Computed values

Within PET-OMat-S (machine-learned potential), Ti3Ag2 [I4/mmm] is found to have a shear modulus (Hill average) of 31.41 GPa, a Young's modulus (Hill average) of 85.55 GPa, an elastic constant C11 of 118.9 GPa, an elastic constant C12 of 100.3 GPa, an elastic constant C13 of 96.18 GPa and an elastic constant C33 of 108.8 GPa.

Within GFN1-xTB (tight binding), Ag2CaBr4 [C2/m] is found to have a shear modulus (Hill average) of 9.84 GPa, a Young's modulus (Hill average) of 26.33 GPa, a Poisson's ratio (Hill average) of 0.338, a longitudinal speed of sound in a polycrystal of 2.932 km/s and a transverse speed of sound in a polycrystal of 1.449 km/s.